First-principles data

crystal & space group & theory & result \\
\hline
Y$_2$In$_3$ & Fdd2 & isotropic Eliashberg theory in r²SCAN & superconducting critical temperature T$_c$ (isotropic Migdal–Eliashberg, r2SCAN, with any spin–orbit coupling correction) 0.4 K \\
CuZn$_2$GaS$_4$ & I$\bar{4}$2m & r²SCAN, quasi-harmonic to first order & average linear CTE at 300 K (r2SCAN) 8.3 ppm/K; average linear thermal expansion coefficient from 300 to 1000 K calculated with r2SCAN 9.2 ppm/K; average Grüneisen parameter at 300 K (r2SCAN) 1.03; isochoric temperature derivative of pressure at 300 K from r2SCAN 2.00 MPa/K \\